Computed values

Calculations on a sheet of TeAsCl in P63mc, #186 (2-layer-thick film) with HISS yield a m_e* of 0.20 m_0. Calculations on a neutral S vacancy (site 3 of 3) in TiSn3S4Te4 in Cm (24-atom cell, from the pure elements) with PBEsol (remark: doubtful: the cell, or its vacuum, may be too small for this result) yield a formation energy E_f of 0.36 eV. With PET-OMAD-S (machine-learned potential), we obtain for YCo2Si2 in I4/mmm, #139 a mean atomic volume of 14.2 Å^3/atom. Calculations on the (10-11) face of Ti7Ni6 in R-3m, #166 (d_slab = 8.2 Å) with r2SCAN yield an E_surf of 2.48 J/m2. Calculations on the point defect C_{N} in ordered Hf0.5Ti0.5N in R-3m, #166 (1-in-14 replacement) with HSE06 yield a substitution energy E_sub of 1.15 eV. Calculations on Ag2InBS4 in I-4, #82 with r²SCAN+D4 yield an orientationally averaged effective hole mass (harmonic average) of 0.770 m_0. Calculations on the (110) face of AgCu7 in P4/mmm, #123 (d_slab = 9.2 Å) with HSE06 yield a density of states within about 0.2 eV of the Fermi energy of 0.212 states/eV per atom. Calculations on the (11-20) face of TaWMo2P4 in P3m1, #156 (d_slab = 4.8 Å) with r²SCAN+SOC yield a calculated VBM–CBM gap of 0.00 eV. Calculations on ZrTeSe in Cm, #8 with MACE-MPA-0 (machine-learned potential) yield a heat of formation of -1.01 eV/atom. Calculations on SrCaRuH6 in F-43m with WC yield a m_e* of 0.68 m_0. With r2SCAN, we obtain for the point defect Vac_{O}⁰ (1-fold site) in Na2TiGeO5 in P4/nmm, #129 (periodic cell with 36 atoms) a calculated largest eigenvalue gap in the neighborhood of the Fermi level of 2.726 eV and a calculated E_LUMO − E_HOMO of 1.012 eV. Calculations on a neutral Pu vacancy in PuOsB4 in Cmmm (24-atom cell) with PBEsol (remark: not the ground state) yield a mean outward displacement of first-shell atoms from the defect site of -0.026 Å and a maximum host-atom displacement of 0.124 Å. Calculations on P substituting for Te (site 1 of 4) in PtSTe in Pm (1 in 8) with rev-vdW-DF2 yield a density of states within about 0.4 eV of the Fermi energy of 0.289 states/eV per atom. With MACE-MPA-0+D3(BJ) (machine-learned potential), we obtain for the point defect Bi_{Ti} in TiSe2O6 in R3, #146 (1-in-4 replacement) a substitution energy E_sub of 4.54 eV. Calculations on the (100) face of WAlO4 in Cmmm, #65 (d_slab = 9.5 Å) with r2SCAN yield a mean NN distance of 1.836 Å, a geometric slab thickness excluding atomic radii of 9.038 Å and a minimum interatomic distance of 1.690 Å. With PBEsol+DMFT, we obtain for Mn substituting for Fe in Sc2Fe3Ir in R-3m (1 in 12) a maximum PM-phase persistent d-shell moment of 1.828 μB and a highest instantaneous on-site magnetic moment of the d electrons of 2.617 μB. Calculations on the point defect Cr_{Cd} in hawleyite (CdS) (1-in-16 replacement) with r2SCAN (remark: doubtful: the run may have ended in a false, metastable or unconverged electronic or spin state) yield a substitution energy E_sub of 0.85 eV. Calculations on the point defect Vac_{Te}⁰ in La5InTe4 in I4/m, #87 (vs. pure elements, 30 atoms/cell) with PBEsol yield a formation energy E_f of 4.17 eV. Calculations on the (100) face of CuAl2AsSe2 in I-4m2, #119 (d_slab = 3.9 Å) with PBEsol+D3(BJ) (remark: doubtful: it includes the strain energy of another functional's geometry) yield an E_surf of 0.83 J/m2. With HSE06, we obtain for the point defect O_{i}⁰ in La2BiO5 in P1, #1 (periodic cell with 32 atoms) a calculated largest eigenvalue gap in the neighborhood of the Fermi level of 2.493 eV and a calculated E_LUMO − E_HOMO of 2.493 eV. Calculations on a sheet of VPtS4 in C2/m, #12 (1 monolayer) with LDA yield an E_vac − E_F of 5.96 eV. With PBEsol, we obtain for HfPdAgAl in F-43m, #216 a heat of formation of -0.50 eV/atom. With HSE06, we obtain for Pt3Te2Se in R32, #155 a calculated VBM–CBM gap of 0.00 eV. With r2SCAN, we obtain for the point defect Al_{Pt}⁰ (site 1 of 2) in Pt3Cu2Al10 in I4/mmm, #139 (vs. pure elements, 30 atoms/cell) (remark: doubtful) a formation energy E_f of 3.09 eV.